Computed values

crystal	symmetry	functional	field gradient Vzz (Cu) [×10²¹ V/m²]	field gradient's asymmetry (Cu)	quadrupole coupling size (Cu) [MHz]	highest NQR line (Cu) [MHz]	field gradient Vzz (Zn) [×10²¹ V/m²]	field gradient's asymmetry (Zn)
Cu2ZnGeSe2S2	Pmn21	DFT-r2SCAN	2.20	0.85	11.7	6.50	-1.23	0.25